O5 Ti1 W1 (space group C2/m, No. 12) by r2SCAN → calculated VBM–CBM gap 2.29 eV